Computed values

Calculations on Sr₂PH (space group P2₁/c) with r2SCAN yield an energy above hull (E_hull) of 0.0 meV atom⁻¹, an energy of cohesion of 3.39 eV/atom and a crystallographic density D_x of 3.46 g/cm^3.